Computed values

GaAg5 (space group P-62m, no. 189) by r²SCAN+rVV10 → formation energy from the elements 0.00 eV/atom
IrGa4Mg3Ag8F28 (space group Pm, no. 6) by HSEsol → formation energy from the elements -2.24 eV/atom
ZnMnO5P (space group C2/c, no. 15) by r²SCAN+U → formation energy from the elements -2.19 eV/atom
Al2Sc (space group Cmmm, no. 65) by DFT (r2SCAN) → formation energy from the elements -0.46 eV/atom; vs lab value: Al2Sc (Fd-3m): formation enthalpy -141.6 kJ/mol (reaction calorimetry)